First-principles data

Formula & Space group & Theory & Result \\
\hline
Cs7O & P-6m2 & DFT (r2SCAN) & imaginary dielectric function ε$_2$ (interband only) at 3 eV 0.49; imaginary dielectric function ε$_2$ (interband only) at 5 eV 0.42 \\
Rh$_2$IrAu & P4/mmm, no. 123 & DFT (r2SCAN) & imaginary dielectric function ε$_2$ (interband only) at 0.5 eV 181; imaginary dielectric function ε$_2$ (interband only) at 0.75 eV 118; imaginary dielectric function ε$_2$ (interband only) at 1 eV 98; imaginary dielectric function ε$_2$ (interband only) at 1.25 eV 65; imaginary dielectric function ε$_2$ (interband only) at 1.5 eV 47; imaginary dielectric function ε$_2$ (interband only) at 2 eV 29 \\
Pt$_4$Cu$_7$Au & P-3m1, no. 164 & DFT (r2SCAN) & imaginary dielectric function ε$_2$ (interband only) at 3 eV 9.6; imaginary dielectric function ε$_2$ (interband only) at 5 eV 5.1 \\
Ba$_2$Zn$_5$Ge & Cmcm, no. 63 & DFT (r2SCAN) & imaginary dielectric function ε$_2$ (interband only) at 3 eV 13; imaginary dielectric function ε$_2$ (interband only) at 5 eV 4.8 \\
Ru2AlSi & P4/mmm & DFT (r2SCAN) & imaginary dielectric function ε$_2$ (interband only) at 3 eV 14; imaginary dielectric function ε$_2$ (interband only) at 5 eV 7.3 \\
Pd$_3$PtGe$_4$ & Pm, no. 6 & DFT (r2SCAN) & imaginary dielectric function ε$_2$ (interband only) at 0.5 eV 46; imaginary dielectric function ε$_2$ (interband only) at 0.75 eV 37; imaginary dielectric function ε$_2$ (interband only) at 1 eV 26; imaginary dielectric function ε$_2$ (interband only) at 1.25 eV 23; imaginary dielectric function ε$_2$ (interband only) at 1.5 eV 23; imaginary dielectric function ε$_2$ (interband only) at 2 eV 22 \\
Ni$_2$AgZn$_9$ & P4/mmm, no. 123 & DFT (r2SCAN) & imaginary dielectric function ε$_2$ (interband only) at 0.5 eV 47; imaginary dielectric function ε$_2$ (interband only) at 0.75 eV 14; imaginary dielectric function ε$_2$ (interband only) at 1 eV 9.3; imaginary dielectric function ε$_2$ (interband only) at 1.25 eV 7.7; imaginary dielectric function ε$_2$ (interband only) at 1.5 eV 15; imaginary dielectric function ε$_2$ (interband only) at 2 eV 17 \\
BaPd$_2$Si & Pnma, no. 62 & DFT (r2SCAN) & imaginary dielectric function ε$_2$ (interband only) at 0.5 eV 41; imaginary dielectric function ε$_2$ (interband only) at 0.75 eV 22; imaginary dielectric function ε$_2$ (interband only) at 1 eV 20; imaginary dielectric function ε$_2$ (interband only) at 1.25 eV 21; imaginary dielectric function ε$_2$ (interband only) at 1.5 eV 23; imaginary dielectric function ε$_2$ (interband only) at 2 eV 15 \\
CaGaP & Pnma, no. 62 & DFT (r2SCAN) & imaginary dielectric function ε$_2$ (interband only) at 3 eV 14; imaginary dielectric function ε$_2$ (interband only) at 5 eV 9.8 \\
Y3Ir & Pnma & DFT (r2SCAN) & imaginary dielectric function ε$_2$ (interband only) at 3 eV 13; imaginary dielectric function ε$_2$ (interband only) at 5 eV 6.3 \\
Ti$_3$IrAl$_2$C & Fd-3m, no. 227 & DFT (r2SCAN) & imaginary dielectric function ε$_2$ (interband only) at 3 eV 13; imaginary dielectric function ε$_2$ (interband only) at 5 eV 9.5 \\
BaHfSe$_3$ & C222$_1$, no. 20 & r²SCAN+rVV10 & imaginary dielectric function ε$_2$ (interband only) at 0.5 eV 2.5; imaginary dielectric function ε$_2$ (interband only) at 0.75 eV 2.4; imaginary dielectric function ε$_2$ (interband only) at 1 eV 9.1; imaginary dielectric function ε$_2$ (interband only) at 1.25 eV 6.4; imaginary dielectric function ε$_2$ (interband only) at 1.5 eV 2.4; imaginary dielectric function ε$_2$ (interband only) at 2 eV 1.7 \\
Ti$_2$IrGa & Cmmm, no. 65 & DFT (r2SCAN) & imaginary dielectric function ε$_2$ (interband only) at 0.5 eV 70; imaginary dielectric function ε$_2$ (interband only) at 0.75 eV 37; imaginary dielectric function ε$_2$ (interband only) at 1 eV 28; imaginary dielectric function ε$_2$ (interband only) at 1.25 eV 25; imaginary dielectric function ε$_2$ (interband only) at 1.5 eV 23; imaginary dielectric function ε$_2$ (interband only) at 2 eV 22 \\
Ba$_2$Pd$_4$Zn$_3$Ga & P-4m2, no. 115 & DFT (r2SCAN) & imaginary dielectric function ε$_2$ (interband only) at 3 eV 6.9; imaginary dielectric function ε$_2$ (interband only) at 5 eV 3.6 \\
Au$_4$InBiSb$_2$ & I4/mmm, no. 139 & DFT (r2SCAN) & imaginary dielectric function ε$_2$ (interband only) at 0.5 eV 134; imaginary dielectric function ε$_2$ (interband only) at 0.75 eV 62; imaginary dielectric function ε$_2$ (interband only) at 1 eV 47; imaginary dielectric function ε$_2$ (interband only) at 1.25 eV 32; imaginary dielectric function ε$_2$ (interband only) at 1.5 eV 26; imaginary dielectric function ε$_2$ (interband only) at 2 eV 21 \\
Nb2ZnIn & I4/mmm & DFT (r2SCAN) & imaginary dielectric function ε$_2$ (interband only) at 3 eV 21; imaginary dielectric function ε$_2$ (interband only) at 5 eV 11 \\
TiPd$_3$Au$_4$ & Immm, no. 71 & DFT (r2SCAN) & imaginary dielectric function ε$_2$ (interband only) at 3 eV 14; imaginary dielectric function ε$_2$ (interband only) at 5 eV 5.4 \\
Ho$_3$Cu$_4$Si$_4$ & Immm, no. 71 & DFT (r2SCAN) & imaginary dielectric function ε$_2$ (interband only) at 0.5 eV 37; imaginary dielectric function ε$_2$ (interband only) at 0.75 eV 19; imaginary dielectric function ε$_2$ (interband only) at 1 eV 16; imaginary dielectric function ε$_2$ (interband only) at 1.25 eV 15; imaginary dielectric function ε$_2$ (interband only) at 1.5 eV 17; imaginary dielectric function ε$_2$ (interband only) at 2 eV 19 \\
TiNbSi$_2$Sb$_2$ & P4mm, no. 99 & DFT (r2SCAN) & imaginary dielectric function ε$_2$ (interband only) at 0.5 eV 29; imaginary dielectric function ε$_2$ (interband only) at 0.75 eV 16; imaginary dielectric function ε$_2$ (interband only) at 1 eV 18; imaginary dielectric function ε$_2$ (interband only) at 1.25 eV 14; imaginary dielectric function ε$_2$ (interband only) at 1.5 eV 16; imaginary dielectric function ε$_2$ (interband only) at 2 eV 18 \\
Ni2RhSi2 & C2/m & DFT (r2SCAN) & imaginary dielectric function ε$_2$ (interband only) at 3 eV 12; imaginary dielectric function ε$_2$ (interband only) at 5 eV 9.4 \\
NbPdAl$_2$ & P4/mmm, no. 123 & DFT (r2SCAN) & imaginary dielectric function ε$_2$ (interband only) at 0.5 eV 37; imaginary dielectric function ε$_2$ (interband only) at 0.75 eV 35; imaginary dielectric function ε$_2$ (interband only) at 1 eV 34; imaginary dielectric function ε$_2$ (interband only) at 1.25 eV 31; imaginary dielectric function ε$_2$ (interband only) at 1.5 eV 26; imaginary dielectric function ε$_2$ (interband only) at 2 eV 22 \\
Sr$_3$Au$_4$As$_2$ & C2/m, no. 12 & r²SCAN+rVV10 & imaginary dielectric function ε$_2$ (interband only) at 0.5 eV 9.8; imaginary dielectric function ε$_2$ (interband only) at 0.75 eV 6.6; imaginary dielectric function ε$_2$ (interband only) at 1 eV 5.9; imaginary dielectric function ε$_2$ (interband only) at 1.25 eV 5.4; imaginary dielectric function ε$_2$ (interband only) at 1.5 eV 6.3; imaginary dielectric function ε$_2$ (interband only) at 2 eV 15 \\
TbNi4Si & Cmmm, no. 65 & DFT (r2SCAN) & imaginary dielectric function ε$_2$ (interband only) at 0.5 eV 95; imaginary dielectric function ε$_2$ (interband only) at 0.75 eV 64; imaginary dielectric function ε$_2$ (interband only) at 1 eV 43; imaginary dielectric function ε$_2$ (interband only) at 1.25 eV 35; imaginary dielectric function ε$_2$ (interband only) at 1.5 eV 25; imaginary dielectric function ε$_2$ (interband only) at 2 eV 17 \\
YIn2Sn & P4/mmm & DFT (r2SCAN) & imaginary dielectric function ε$_2$ (interband only) at 3 eV 10; imaginary dielectric function ε$_2$ (interband only) at 5 eV 6.4 \\
Ca$_2$Pt$_4$CuAl$_3$ & P-4m2, no. 115 & DFT (r2SCAN) & imaginary dielectric function ε$_2$ (interband only) at 3 eV 8.8; imaginary dielectric function ε$_2$ (interband only) at 5 eV 5.9 \\
YMg$_7$Ag$_5$ & Imm2, no. 44 & DFT (r2SCAN) & imaginary dielectric function ε$_2$ (interband only) at 3 eV 8.9; imaginary dielectric function ε$_2$ (interband only) at 5 eV 3.2 \\
ScAgInSn & Pmmm & DFT (r2SCAN) & imaginary dielectric function ε$_2$ (interband only) at 0.5 eV 23; imaginary dielectric function ε$_2$ (interband only) at 0.75 eV 28; imaginary dielectric function ε$_2$ (interband only) at 1 eV 32; imaginary dielectric function ε$_2$ (interband only) at 1.25 eV 33; imaginary dielectric function ε$_2$ (interband only) at 1.5 eV 36; imaginary dielectric function ε$_2$ (interband only) at 2 eV 25 \\
Ta3Cr3C & Fd-3m & DFT (r2SCAN) & imaginary dielectric function ε$_2$ (interband only) at 0.5 eV 72; imaginary dielectric function ε$_2$ (interband only) at 0.75 eV 89; imaginary dielectric function ε$_2$ (interband only) at 1 eV 53; imaginary dielectric function ε$_2$ (interband only) at 1.25 eV 38; imaginary dielectric function ε$_2$ (interband only) at 1.5 eV 31; imaginary dielectric function ε$_2$ (interband only) at 2 eV 35 \\
AsTe$_2$ & Pnma, no. 62 & r²SCAN+rVV10 & imaginary dielectric function ε$_2$ (interband only) at 0.5 eV 58; imaginary dielectric function ε$_2$ (interband only) at 0.75 eV 38; imaginary dielectric function ε$_2$ (interband only) at 1 eV 17; imaginary dielectric function ε$_2$ (interband only) at 1.25 eV 11; imaginary dielectric function ε$_2$ (interband only) at 1.5 eV 10; imaginary dielectric function ε$_2$ (interband only) at 2 eV 12 \\
Zr5Ge3B & P63/mcm & DFT (r2SCAN) & imaginary dielectric function ε$_2$ (interband only) at 0.5 eV 59; imaginary dielectric function ε$_2$ (interband only) at 0.75 eV 21; imaginary dielectric function ε$_2$ (interband only) at 1 eV 19; imaginary dielectric function ε$_2$ (interband only) at 1.25 eV 19; imaginary dielectric function ε$_2$ (interband only) at 1.5 eV 15; imaginary dielectric function ε$_2$ (interband only) at 2 eV 19 \\
Ba3Pd4Zn2In2 & P-3m1 & DFT (r2SCAN) & imaginary dielectric function ε$_2$ (interband only) at 0.5 eV 59; imaginary dielectric function ε$_2$ (interband only) at 0.75 eV 36; imaginary dielectric function ε$_2$ (interband only) at 1 eV 23; imaginary dielectric function ε$_2$ (interband only) at 1.25 eV 22; imaginary dielectric function ε$_2$ (interband only) at 1.5 eV 21; imaginary dielectric function ε$_2$ (interband only) at 2 eV 14 \\
CrRh$_2$Pd & P4/mmm, no. 123 & DFT (r2SCAN) & imaginary dielectric function ε$_2$ (interband only) at 0.5 eV 144; imaginary dielectric function ε$_2$ (interband only) at 0.75 eV 83; imaginary dielectric function ε$_2$ (interband only) at 1 eV 67; imaginary dielectric function ε$_2$ (interband only) at 1.25 eV 52; imaginary dielectric function ε$_2$ (interband only) at 1.5 eV 40; imaginary dielectric function ε$_2$ (interband only) at 2 eV 28 \\